{"formula": "the reaction CHCHCC* → C2H2* + C2* on Al/Cu-terminated η2-CuAl(001) (axes b < c < a)", "xc": "optB88-vdW//rev-vdW-DF2", "remark": "not checked against measurements", "ΔE of reaction with adsorbates at infinite separation [eV]": 0.37}
{"formula": "alpha-quartz SiO2", "sg": "P3221, trigonal", "case": "Mg substitutional on Si next to a F substitutional on O, net spin 0 μB at charge +1 and 1 μB at charge 0", "xc": "r²SCAN", "remark": "it has rearranged away from the named sites; the spin is unsure; one charge would lose its carrier to a band; such values missed their lab check", "lattice relaxation energy in charge state 0, starting from the relaxed structure of charge state +1 [eV]": 5.41}
{"formula": "HfSiO4", "sg": "I41/amd", "case": "Si on Hf's site next to a vacancy of Hf, charge -1, spin 1/2, about C1 symmetry, nucleus: Si with 4 O at 1.59 to 1.67 Å, part of the defect, 3.94 Å from the atom with the most spin", "xc": "r2SCAN on HSE06 geometries", "remark": "the isotropic part lacks core polarization", "isotropic HFCC of ²⁹Si [MHz]": 0.03, "axial component b of the ²⁹Si hyperfine tensor (A∥ = a + 2b) [MHz]": -0.20}
{"formula": "aqueous conversion of [Fe(C9H6NO)(H2O)4]²⁺ (octahedral, sextet, ligand bound by 1 phenolic O and 1 ring N) to [Fe(C9H7NO)(OH)(H2O)4]²⁺ (octahedral, sextet, ligand bound by 1 phenolic O, protonated at ring N)", "case": "balanced by liquid water; ligand, in any protonation state: 8-hydroxyquinolinate", "xc": "ωB97M-V/SMD//B3LYP-D4 with no outer waters", "remark": "not checked against measurements; a ligand is largely a radical, so the oxidation state is only formal", "standard-state Gibbs free energy change (25 °C) [kJ mol⁻¹]": 12.6}